Computed values

1. the reaction RuCp2* → Ru(Cp)* + (Cp)* on Ru(0001) precovered with 10.1 O per nm², 1.59 nm² cell: optB88-vdW//rev-vdW-DF2 (remark: the same calculation in rev-vdW-DF2 missed its lab check on clean surfaces' barriers; includes a transfer of charge that depends on the cell, and is probably overstated; DFT didn't follow the whole path) Ea from the adsorbed reactant 1.81 eV
2. surface reaction CH₃CH₂CH_ads → CH₃CH₂C_ads + H_ads on single-crystal Mo(321): optB88-vdW//rev-vdW-DF2 (remark: the same calculation in rev-vdW-DF2 missed its lab check) Ea from the adsorbed reactant 0.34 eV